TiVPt$_2$ (P4/mmm); DFT-r2SCAN; enthalpy of formation -0.85 eV/atom
CaNi4Ga4 (P42/nmc); DFT-r2SCAN; enthalpy of formation -0.38 eV/atom
HfRh$_5$Ga$_4$ (P4/mmm); DFT-r2SCAN; enthalpy of formation -0.78 eV/atom
Mg2ZnTeO6 (R3); DFT-r2SCAN; enthalpy of formation -2.03 eV/atom
Bi3InTe4 (I4/mmm); r²SCAN+rVV10; enthalpy of formation -0.17 eV/atom
Rh$_2$AuBe$_3$ (P4/mmm); DFT-r2SCAN; enthalpy of formation -0.55 eV/atom
C$_{44}$H$_{30}$N$_4$ (P$\bar{1}$); r²SCAN+rVV10; enthalpy of formation 0.05 eV/atom
HgPdF$_4$ (P2$_1$/c); DFT-r2SCAN; enthalpy of formation -1.50 eV/atom
Sb2Te (Cmcm); r²SCAN+rVV10; enthalpy of formation 0.01 eV/atom
AgAuSn$_4$ (P2/m); DFT-r2SCAN; enthalpy of formation 0.05 eV/atom
La$_2$CoAu (Amm2); DFT-r2SCAN; enthalpy of formation -0.33 eV/atom
MgNi3Si6 (R-3m); DFT-r2SCAN; enthalpy of formation -0.35 eV/atom
AgAl$_2$OCl$_5$ (Pbca); DFT-r2SCAN; enthalpy of formation -1.83 eV/atom
Ti$_5$Co$_4$Ni (P4/mmm); DFT-r2SCAN; enthalpy of formation -0.39 eV/atom
SrAu$_4$As$_2$ (P4$_2$/mnm); DFT-r2SCAN; enthalpy of formation -0.36 eV/atom
PdPt$_2$Bi$_2$ (R$\bar{3}$m); DFT-r2SCAN; enthalpy of formation -0.23 eV/atom